Relaxed structures from a DFT study of these cases:
- off-center O on Ru's site in Ru (P63/mmc)
- interstitial O in Ru (P63/mmc)

They can include metastable forms and reference structures, such as a clean host or a free molecule. Learned potentials proposed many of the starting structures, and made any amorphous part.

A periodic cell (ORu215), relaxed in r2SCAN:
216
Lattice="12.1703 -7.0265 0 0 -14.0531 0 0 0 -17.0541" pbc="T T T"
O 0 -12.492 -16.986
Ru 8.105 -17.171 -15.984
Ru 10.8 -17.147 -15.968
Ru 4.061 -14.836 -15.986
Ru 6.763 -14.832 -15.988
Ru 9.477 -14.85 -15.988
Ru 2.739 -12.491 -15.968
Ru 5.389 -12.493 -15.988
Ru 8.114 -12.492 -15.987
Ru 10.815 -12.491 -15.988
Ru 6.762 -10.152 -15.988
Ru 1.37 -10.12 -15.968
Ru 4.066 -10.144 -15.984
Ru 9.474 -10.132 -15.988
Ru 0 -7.803 -15.986
Ru 2.693 -7.823 -15.988
Ru 5.407 -7.805 -15.988
Ru 8.109 -7.81 -15.986
Ru 10.802 -7.837 -15.968
Ru 1.355 -5.464 -15.988
Ru 4.057 -5.465 -15.987
Ru 6.781 -5.467 -15.988
Ru 9.432 -5.464 -15.968
Ru 0 -3.133 -15.984
Ru 2.696 -3.105 -15.988
Ru 5.408 -3.126 -15.988
Ru 1.369 -0.811 -15.968
Ru 10.842 -20.285 -13.863
Ru 9.471 -17.959 -13.864
Ru 5.413 -15.617 -13.856
Ru 1.329 -13.259 -13.863
Ru 6.76 -13.271 -13.857
Ru 9.465 -13.274 -13.857
Ru 0 -10.958 -13.863
Ru 2.7 -10.933 -13.864
Ru 8.116 -10.93 -13.857
Ru 6.757 -8.591 -13.856
Ru 0 -6.241 -13.856
Ru 2.705 -6.248 -13.857
Ru 5.41 -6.244 -13.857
Ru 4.055 -3.903 -13.857
Ru 0 -1.556 -13.864
Ru 2.712 -15.617 -13.848
Ru 8.113 -15.615 -13.85
Ru 10.82 -15.606 -13.848
Ru 4.063 -13.278 -13.848
Ru 5.409 -10.93 -13.85
Ru 10.819 -10.93 -13.85
Ru 1.351 -8.58 -13.848
Ru 4.057 -8.588 -13.85
Ru 9.458 -8.591 -13.848
Ru 8.107 -6.251 -13.848
Ru 1.352 -3.904 -13.85
Ru 6.761 -3.903 -13.85
Ru 8.115 -17.177 -11.726
Ru 10.823 -17.178 -11.729
Ru 1.353 -14.828 -11.729
Ru 4.057 -14.834 -11.726
Ru 6.761 -14.833 -11.721
Ru 9.465 -14.834 -11.723
Ru 0 -12.492 -11.747
Ru 2.7 -12.495 -11.729
Ru 5.41 -12.491 -11.723
Ru 8.114 -12.492 -11.724
Ru 10.817 -12.492 -11.721
Ru 1.347 -10.152 -11.729
Ru 4.056 -10.15 -11.726
Ru 9.466 -10.151 -11.723
Ru 6.762 -10.15 -11.721
Ru 0 -7.806 -11.726
Ru 2.706 -7.807 -11.723
Ru 5.409 -7.807 -11.721
Ru 8.113 -7.808 -11.726
Ru 10.817 -7.802 -11.729
Ru 1.353 -5.465 -11.721
Ru 4.057 -5.465 -11.724
Ru 6.761 -5.464 -11.723
Ru 9.47 -5.469 -11.729
Ru 0 -3.122 -11.726
Ru 2.704 -3.124 -11.723
Ru 5.409 -3.123 -11.721
Ru 9.468 -17.958 -9.606
Ru 5.409 -15.615 -9.592
Ru 8.114 -15.615 -9.592
Ru 10.818 -15.616 -9.593
Ru 1.352 -13.272 -9.592
Ru 4.056 -13.271 -9.593
Ru 6.761 -13.273 -9.591
Ru 9.467 -13.272 -9.591
Ru 0 -10.93 -9.592
Ru 2.702 -10.931 -9.606
Ru 5.408 -10.931 -9.592
Ru 8.113 -10.93 -9.591
Ru 10.818 -10.929 -9.592
Ru 1.353 -8.589 -9.593
Ru 4.056 -8.588 -9.592
Ru 6.761 -8.588 -9.592
Ru 9.467 -8.588 -9.593
Ru 0 -6.246 -9.592
Ru 2.704 -6.245 -9.591
Ru 5.409 -6.247 -9.591
Ru 8.114 -6.245 -9.593
Ru 10.818 -6.246 -9.592
Ru 1.352 -3.903 -9.592
Ru 4.058 -3.903 -9.591
Ru 6.762 -3.904 -9.592
Ru 0 -1.559 -9.606
Ru 2.703 -1.561 -9.593
Ru 8.114 -17.176 -7.465
Ru 10.819 -17.175 -7.458
Ru 4.057 -14.834 -7.461
Ru 6.762 -14.834 -7.46
Ru 9.466 -14.834 -7.461
Ru 0 -12.492 -7.479
Ru 2.705 -12.493 -7.458
Ru 5.408 -12.492 -7.461
Ru 8.114 -12.492 -7.461
Ru 10.818 -12.491 -7.46
Ru 1.351 -10.149 -7.458
Ru 4.056 -10.15 -7.465
Ru 6.761 -10.149 -7.46
Ru 9.466 -10.149 -7.461
Ru 0 -7.808 -7.461
Ru 2.704 -7.808 -7.461
Ru 5.409 -7.808 -7.46
Ru 8.114 -7.807 -7.461
Ru 10.817 -7.807 -7.458
Ru 1.352 -5.465 -7.46
Ru 4.057 -5.465 -7.461
Ru 6.762 -5.465 -7.461
Ru 9.466 -5.466 -7.458
Ru 0 -3.122 -7.465
Ru 2.705 -3.122 -7.461
Ru 5.41 -3.123 -7.46
Ru 1.353 -0.78 -7.458
Ru 9.465 -17.956 -5.341
Ru 5.409 -15.615 -5.331
Ru 8.114 -15.615 -5.328
Ru 10.817 -15.616 -5.328
Ru 1.355 -13.274 -5.333
Ru 4.056 -13.271 -5.328
Ru 6.762 -13.273 -5.329
Ru 9.466 -13.272 -5.329
Ru 0 -10.926 -5.333
Ru 2.705 -10.93 -5.341
Ru 5.408 -10.93 -5.328
Ru 8.113 -10.93 -5.329
Ru 10.819 -10.93 -5.328
Ru 1.353 -8.59 -5.328
Ru 4.057 -8.589 -5.328
Ru 6.761 -8.588 -5.331
Ru 9.468 -8.588 -5.328
Ru 0 -6.245 -5.331
Ru 2.705 -6.246 -5.329
Ru 5.409 -6.246 -5.329
Ru 8.115 -6.244 -5.328
Ru 10.815 -6.248 -5.333
Ru 1.352 -3.903 -5.328
Ru 4.057 -3.904 -5.329
Ru 6.762 -3.903 -5.328
Ru 0 -1.562 -5.341
Ru 2.703 -1.561 -5.328
Ru 8.113 -17.176 -3.201
Ru 10.819 -17.177 -3.192
Ru 1.352 -14.832 -3.192
Ru 4.058 -14.835 -3.203
Ru 6.762 -14.834 -3.197
Ru 9.466 -14.833 -3.198
Ru 0 -12.492 -3.229
Ru 2.703 -12.492 -3.192
Ru 5.41 -12.492 -3.198
Ru 8.114 -12.492 -3.197
Ru 10.818 -12.491 -3.197
Ru 1.351 -10.15 -3.192
Ru 4.057 -10.149 -3.201
Ru 6.761 -10.15 -3.197
Ru 9.466 -10.15 -3.198
Ru 0 -7.806 -3.203
Ru 2.705 -7.807 -3.198
Ru 5.409 -7.807 -3.197
Ru 8.112 -7.808 -3.203
Ru 10.818 -7.806 -3.192
Ru 1.353 -5.465 -3.197
Ru 4.057 -5.465 -3.197
Ru 6.761 -5.465 -3.198
Ru 9.467 -5.466 -3.192
Ru 0 -3.124 -3.201
Ru 2.705 -3.123 -3.198
Ru 5.409 -3.123 -3.197
Ru 6.763 -17.956 -1.068
Ru 9.456 -17.951 -1.051
Ru 2.704 -15.609 -1.067
Ru 5.412 -15.616 -1.067
Ru 8.113 -15.616 -1.068
Ru 10.823 -15.617 -1.067
Ru 1.398 -13.299 -1.066
Ru 4.052 -13.275 -1.067
Ru 6.765 -13.27 -1.063
Ru 9.462 -13.27 -1.063
Ru 0 -10.877 -1.066
Ru 2.714 -10.925 -1.051
Ru 5.408 -10.929 -1.068
Ru 8.113 -10.935 -1.063
Ru 10.82 -10.929 -1.068
Ru 1.348 -8.591 -1.067
Ru 4.057 -8.59 -1.068
Ru 6.759 -8.589 -1.067
Ru 9.466 -8.583 -1.067
Ru 10.772 -6.272 -1.066
Ru 0 -6.243 -1.067
Ru 2.708 -6.243 -1.063
Ru 5.405 -6.244 -1.063
Ru 8.118 -6.248 -1.067
Ru 1.351 -3.903 -1.068
Ru 4.057 -3.908 -1.063
Ru 0 -1.572 -1.051
